Ba2SrNBi (space group P2/m, monoclinic), As_{Bi}, 1 of 6 replaced by HSE -> calculated widest gap near the Fermi level 0.336 eV, calculated gap between filled and empty levels 0.336 eV
cadmium metagermanate (CdGeO3) (space group C2/c, monoclinic), (0 0 1) face, thickness t = 5.3 Å by mBEEF -> calculated smallest direct gap 1.843 eV
InGa7P2As6 (space group Cm, monoclinic), Bi_{As} (site 3 of 6), 1 of 12 replaced by M06-SX -> calculated widest gap near the Fermi level 1.020 eV, calculated gap between filled and empty levels 1.020 eV
Ca2Bi2Te3SeBr2 (space group Cm, monoclinic) by r2SCAN+D3(BJ) (remark: doubtful: it includes the strain energy of another functional's geometry) -> energy of mixing from CaBiSe2Br and CaBiTe2Br in the C2/m structure 1.624 meV/atom
HfZr4Ag (space group P4/mmm, tetragonal) by GGA-PBEsol -> density of states within about 0.2 eV of the Fermi level 1.066 states/eV per atom, shear modulus (Hill average) 37.92 GPa, Young's modulus (Hill average) 101.5 GPa, elastic constant C11 158.9 GPa, elastic constant C12 52.83 GPa, elastic constant C13 95.64 GPa
Sr2CaZn9 (1 0 0) surface (space group C2/m, monoclinic), thickness t = 9.0 Å by GGA-PBEsol (remark: doubtful) -> density of states within about 0.2 eV of the Fermi level 0.559 states/eV per atom
TaAl (space group P63/mmc), neutral Ta interstitial, 36-atom cell by GGA-PBEsol -> density of states within about 0.4 eV of the Fermi level 0.492 states/eV per atom
Sr2CrN3 (space group P-1) by DD-RSH-CAM+SOC -> calculated widest gap near the Fermi level 2.764 eV, calculated gap between filled and empty levels 2.764 eV
SnB2TiO6 (space group R-3, rhombohedral), Ta_{Ti}, 1 of 4 replaced by TM -> net spin moment of the cell 1 μB, largest spin moment on one atom 0.509 μB
copper indium ditelluride (CuInTe2) (space group Pmn21, orthorhombic) by r²SCAN -> density of states within about 0.4 eV of the Fermi level 0.080 states/eV per atom
hexagonal Nb5Ge3, neutral O_{i}, periodic cell with 32 atoms by r²SCAN -> density of states within about 0.4 eV of the Fermi level 0.573 states/eV per atom
In2Ga4AsSb5 (space group P3m1, trigonal), Se_{Sb} (site 3 of 5), 1 of 15 replaced by BEEF-vdW (remark: doubtful: it includes the strain energy of another functional's geometry) -> substitution energy -0.7 eV